Simulation summary

amorphous SiOₓ with x = 1.5 (modelled as Si44O66), reaction Si-Si + HCl → Si-Cl + H-Si of one molecule with one Si-Si bond, at one 2.31 Å bond picked as typical, with the attacked Si bonded to 1 O and 3 Si, and the leaving Si to 3 O and 1 Si at angles of 105°, 111° and 116° to the bond, in the product by r2SCAN+rVV10 (remark: the glass is a bond-switching model) => Si···Si separation between the attacked centre and the departing atom 4.08 Å, Si–Cl distance (attacked atom to the molecule's Cl) 2.09 Å, distance between the Cl of the molecule and the transferred H 5.38 Å, distance d(Si–H) between the leaving and transferred atoms 1.46 Å
amorphous Si40O70 cell representing SiOₓ at x = 1.75, reaction Si-Si + NH3 → Si-NH2 + H-Si of one molecule with one Si-Si bond, at one 2.35 Å bond picked as typical, with the attacked Si bonded to 3 O and 1 Si, and the leaving Si to 3 O and 1 Si at angles of 102°, 103° and 132° to the bond, in the product by r2SCAN+rVV10 (remark: the glass is a bond-switching model; other bonds change too) => Si···Si separation between the attacked centre and the departing atom 3.40 Å, Si–N distance (attacked atom to the molecule's N) 1.76 Å, distance between the N of the molecule and the transferred H 3.48 Å, distance d(Si–H) between the leaving and transferred atoms 1.48 Å